RPBE run on ordered Mg0.125Zn0.875O (#6), neutral O-site vacancy (site 2 of 8), 32-site supercell finished: calculated largest eigenvalue gap in the neighborhood of the Fermi level = 1.652 eV, calculated energy gap between occupied and unoccupied states = 1.652 eV
GGA-PBE run on zinc hafnium oxide (ZnHfO3) (#161) finished: calculated largest eigenvalue gap in the neighborhood of the Fermi level = 3.404 eV, calculated energy gap between occupied and unoccupied states = 3.404 eV
r2SCAN meta-GGA run on cristobalite-type BPO4 (I-4), Sn substituting for B, 1 in 8 finished: calculated largest eigenvalue gap in the neighborhood of the Fermi level = 3.658 eV, calculated energy gap between occupied and unoccupied states = 0.715 eV
r²SCAN+D3(BJ) run on tin carbide (#186), B substituting for C (site 2 of 3), 1 in every 24 substituted (remark: doubtful) finished: calculated largest eigenvalue gap in the neighborhood of the Fermi level = 0.721 eV